Simulation summary

When silver gallium ditelluride (AgGaTe$_2$) (P3m1) is calculated with PBEsol, the electronic DOS in a window of about ±0.4 eV centered on the Fermi energy is 0.308 states/eV per atom. We ran PBE on GaAlNAs (P3m1) and found that its electronic DOS in a window of about ±0.4 eV centered on the Fermi energy is 0.114 states/eV per atom. When ZrSnSe4 (P2/m) is calculated with LDA (remark: doubtful), the electronic DOS in a window of about ±0.4 eV centered on the Fermi energy is 0.277 states/eV per atom. When SnAuLu (P6$_3$mc) is calculated with optB88-vdW, the electronic DOS in a window of about ±0.4 eV centered on the Fermi energy is 0.173 states/eV per atom. When SnSTe (P3m1) is calculated with LDA, the electronic DOS in a window of about ±0.4 eV centered on the Fermi energy is 0.448 states/eV per atom. We ran r2SCAN on Sn4S4SeTe3 (Cm) and found that its electronic DOS in a window of about ±0.4 eV centered on the Fermi energy is 0.163 states/eV per atom. We ran PBEsol on CdZnS$_2$ (P4/mmm) (1 + 1 superlattice) and found that its electronic DOS in a window of about ±0.4 eV centered on the Fermi energy is 0.128 states/eV per atom. We ran LDA on NbZrCN (P4/mmm) (1 + 1 superlattice) and found that its electronic DOS in a window of about ±0.4 eV centered on the Fermi energy is 0.351 states/eV per atom.